Simulation summary

We ran DD-r2SCAN on interstitial Fe in alpha-quartz SiO2 (P3221) (net spin 3 μB at charge +1 and 4 μB at charge 0, in a metastable form at charge +1) and found that its (+/0) CTL above the VBM is 7.84 eV and its donor ionization energy (+/0) is 2.75 eV. We ran hybrid DFT (HSE06) on As on O's site in monoclinic HfO2 (P21/c) (on the 4e site with 3 Hf + 1 O neighbours at a mean 2.19 Å) (remark: a charge may not be stable; the host's gap may be too narrow; not checked against measurements) and found that its (3+/2+) CTL above the VBM is 2.66 eV, its (3+/2+) CTL below the CBM is 3.02 eV, its (2+/+) CTL above the VBM is 2.70 eV and its (2+/+) CTL below the CBM is 2.99 eV. When Fᵢ in α-stannous oxide (P4/nmm) is calculated with r2SCAN+rVV10 with HSE06 band edges (remark: an unsure finite-size correction; a lower state may be missing; a charge may not be stable; the carriers probably lie mostly on the host's atoms; this method missed its lab check), the (+/-) CTL above the VBM is 0.18 eV and the (+/-) CTL below the CBM is 0.09 eV. When C_{Si}–Hᵢ in beta-trisilicon tetranitride (total magnetic moment 1 μB for q = -2 and 0 μB for q = -3, metastable configuration at q = -3) is calculated with hybrid DFT (HSE06) (remark: it has rearranged away from the named sites; one charge is never the lowest (negative U)), the (2-/3-) CTL above the VBM is 4.33 eV and the (2-/3-) CTL below the CBM is 1.43 eV. When P on Ge's site next to interstitial O in zinc-blende SiGe (F-43m) (an ordered alloy, in its lowest form at each charge) is calculated with DD-r2SCAN (remark: not checked against measurements), the (+/-) CTL above the VBM is 0.89 eV, the pressure coefficient of the energy separation from the VBM up to the (+1/-1) level is -23 meV/GPa and the d(E_C − E_T)/dp, +1/-1 level is 7 meV/GPa. When Hf vacancy (V_Hf) in an unsupported 1T-HfSe₂ monolayer is calculated with r2SCAN+rVV10 (remark: one charge is never the lowest in HSE06 (negative U); such values missed their lab check), the acceptor ionization energy (0/-) is 0.74 eV, the (0/-) CTL below the CBM is 0.21 eV, the absolute (0/-1) transition level (vacuum level = 0) is -5.16 eV, the (-/2-) CTL above the VBM is 0.65 eV, the (-/2-) CTL below the CBM is 0.30 eV and the absolute (-1/-2) transition level (vacuum level = 0) is -5.25 eV. When In_{C} in carbon (C) (Fd3̄m) is calculated with DD-RSH-CAM (remark: not converged with the cell's size; this method missed its lab check), the (+/0) CTL above the VBM is 0.94 eV, the donor ionization energy (+/0) is 4.62 eV, the acceptor ionization energy (0/-) is 1.79 eV and the (0/-) CTL below the CBM is 3.77 eV. We ran DFT (r2SCAN) on interstitial B in 4H-SiC (P63mc) (net spin 1 μB at charge 0 and 0 μB at charge -1) (remark: one charge is never the lowest (negative U); this method missed its lab check) and found that its acceptor ionization energy (0/-) is 1.91 eV and its (0/-) CTL below the CBM is 0.69 eV. When W_{Hf} in CdI2-type hafnium disulphide is calculated with r2SCAN+rVV10 with HSE06 band edges (remark: spin-orbit coupling matters here, and is left out; less sure for a partly filled d or f shell), the (2+/+) CTL above the VBM is 0.56 eV, the (2+/+) CTL below the CBM is 1.30 eV, the (+/0) CTL above the VBM is 0.80 eV, the donor ionization energy (+/0) is 1.06 eV, the acceptor ionization energy (0/-) is 1.11 eV and the (0/-) CTL below the CBM is 0.74 eV. When Na on B's site in free-standing monolayer h-BN is calculated with rev-vdW-DF2 (remark: such values missed their lab check), the acceptor ionization energy (0/-) is 2.42 eV, the absolute (0/-1) transition level (vacuum level = 0) is -3.55 eV, the (-/2-) CTL above the VBM is 4.77 eV and the absolute (-1/-2) transition level (vacuum level = 0) is -1.20 eV. When O_{N}–V_{Ga} in wurtzite gallium(III) nitride (energetically preferred configuration in each charge state) is calculated with hybrid DFT (HSE06) (remark: the spin is unsure; not checked against measurements), the acceptor ionization energy (0/-) is 1.45 eV, the pressure coefficient of the energy separation from the VBM up to the (0/-1) level is -3 meV/GPa and the d(E_C − E_T)/dp, 0/-1 level is 41 meV/GPa. We ran HSE06 on r2SCAN geometries on interstitial Tl in organosilicate glass (SiCOH) with a CH3/Si ratio of 2/3 (ensemble mean over amorphous models, lowest-energy site in each) (remark: not checked against measurements; the glass is a bond-switching model) and found that its (+/0) CTL above the VBM is 5.33 eV.